Simulation summary

[HSE06] IrF4(010) slab [No. 43], t_film = 16.7 Å: EA = 6.72 eV
[r2SCAN] NbO2(001) slab [No. 14], t_film = 5.1 Å: EA = 4.15 eV
[TM] SnTiO3, neutral Sn-site vacancy in a sheet, 30-site supercell (remark: doubtful): EA = 3.51 eV
[MS0] RbAuSeS2(010) slab [No. 15], t_film = 12.4 Å: EA = 2.45 eV
[HSE12] KAsF6(001) slab [No. 12], t_film = 4.2 Å: EA = 2.27 eV
[HSE06+D3(BJ)] ordered WS1.4Se0.6 [No. 8], 2D sheet, 2-layer slab (remark: doubtful): EA = 3.58 eV
[PBEsol] Ca2Pd2Bi(100) slab [No. 15], t_film = 9.7 Å: EA = 2.83 eV
[HSE06] K2PdF3Br(010) slab [No. 38], t_film = 14.8 Å: EA = 3.10 eV
[PBEsol] CoC4N2H4Cl2, 2D sheet (remark: doubtful): EA = 4.05 eV
[r2SCAN] Si3C(11-20) slab [No. 187], t_film = 8.5 Å: EA = 4.69 eV
[rVV10] PbGeI4 [No. 12], 2D sheet, 4-layer slab: EA = 4.15 eV
[HSE06] NaGeP(11-20) slab [No. 186], t_film = 9.0 Å: EA = 3.17 eV
[r2SCAN+D3(BJ)] CsAgS3(010) slab [No. 15], t_film = 12.9 Å: EA = 3.25 eV
[N12-SX] InAl3As3Sb(11-20) slab [No. 156], t_film = 6.2 Å: EA = 4.11 eV
[PBEsol] MgCu2GeSe4(100) slab [No. 121], t_film = 11.4 Å: EA = 5.07 eV
[r2SCAN+rVV10] GaAl4P2Sb3(010) slab [No. 8], t_film = 4.2 Å: EA = 3.67 eV